{"formula": "amorphous 1:1:4 indium-gallium-zinc oxide", "case": "O atom (neighbours Ga at 1.85 Å (which has 4 O), Ga at 1.88 Å (3 O), Zn at 2.01 Å (5 O); 2.78 Å from the defect) at an O vacancy (charge 0; the missing O was bonded to 1 In, 1 Ga and 1 Zn; nearest metals Ga at 1.4 Å, In at 1.8 Å, Zn at 2.5 Å, In at 3.5 Å and In at 3.5 Å), 1 eV broadening, energies calibrated against the measured ZnO peak", "xc": "r2SCAN with a full core hole", "remark": "not checked against measurements; a learned potential made the glass", "O K-edge σ_abs at peak 1 of 3 [Mb]": 1.18, "oxygen K-edge photoabsorption cross section at peak 2 of 3 [Mb]": 1.18, "peak absorption cross section σ_peak at the oxygen K edge (3rd peak out of 3) [Mb]": 0.45}
{"formula": "*H2O + *F → *HF + *OH on Co(0001)", "xc": "r2SCAN+rVV10//rev-vdW-DF2", "remark": "not checked against measurements", "surface reaction energy ΔE, each adsorbate in its own cell [eV]": 0.37}